Simulation summary

According to LAK, N on O's site in a stack of amorphous HfO2 between TiN(001) electrodes with 5.2 more O per nm² (2.1 Å from the electrode's outer plane at interface 1, at a site bonded to 1 Hf + 1 Ti, 8.6×10¹³ per cm²) (remark: one site in one model) has a number of Bader electrons that the electrode gains from the defect of -0.11 and a Bader charge of the N atom of -1.45 e. According to HSE06 on r2SCAN+rVV10 geometries, a free-standing (100) film of 6 cation layers cut from brookite (Pbca) TiO2 (indexed on a 9.2 × 5.4 × 5.1 Å cell, at -2% biaxial strain, bare) (remark: not checked against measurements; these methods wrongly put other TiO2 phases below rutile) has an energy relative to the bulk rutile (P42/mnm) phase without strain of 297.6 meV per cation and an energy of the equally strained crystal that it was cut from relative to the bulk rutile (P42/mnm) phase without strain of -21.5 meV per cation.